* orthorhombic Ba2Bi3 [#71], (010) slab, film 3.9 angstroms in thickness: revPBE+D3(BJ) mean density of states in a window of roughly ±0.2 eV centred on EF 1.249 states/eV per atom
* trigonal Nb2CN [#164], (10-10) slab, film 7.8 angstroms in thickness: DFT-PBEsol mean density of states in a window of roughly ±0.2 eV centred on EF 0.482 states/eV per atom
* cubic TiCo [#221], (110) slab, film 10.4 angstroms in thickness: DFT-PBEsol (remark: doubtful) mean density of states in a window of roughly ±0.2 eV centred on EF 0.900 states/eV per atom, largest on-site spin moment 0.014 μ_B
* tetragonal ordered In0.2Al0.8 [#139], (110) slab, film 4.2 angstroms in thickness: DFT-PBE (remark: doubtful) mean density of states in a window of roughly ±0.2 eV centred on EF 0.566 states/eV per atom
* orthorhombic ordered PdGe0.5Si0.5 [#31], (100) slab, film 6.9 angstroms in thickness: revPBE mean density of states in a window of roughly ±0.2 eV centred on EF 0.360 states/eV per atom
* Ag [Fm-3m], (001) surface, 4.1 Å film: DFT-PBE mean density of states in a window of roughly ±0.2 eV centred on EF 0.303 states/eV per atom
* monoclinic VCr2Se2Te4 [#12], 2D form, number of layers: 1: DFT (LDA) (remark: doubtful) mean density of states in a window of roughly ±0.2 eV centred on EF 1.264 states/eV per atom
* TiIrO4 [Cmmm], (010) surface, 6.4 Å film: DFT-PBE mean density of states in a window of roughly ±0.2 eV centred on EF 0.613 states/eV per atom